r²SCAN ΔSCF on r²SCAN+rVV10 geometries gives a surface Hf atom (bonded to 6 O, and to O of the adsorbate; 1.3 Å below the adsorbate-free surface's top heavy atom) beside intact adsorbed EtCOOH on pristine monoclinic HfO$_2$($\bar{1}$11) (adsorbate coverage of 0.76 per nm²) (remark: its lab check passed, but had no case like this; its calibration, in a metal, may not carry over; at best metastable, as a reacted form is lower; a bond of the surface opens; less sure for a transition metal in a compound) a Hf 4f7/2 binding energy (referenced to the vacuum level of the adsorbate-free surface, calibrated to one measured line) of 21.67 eV.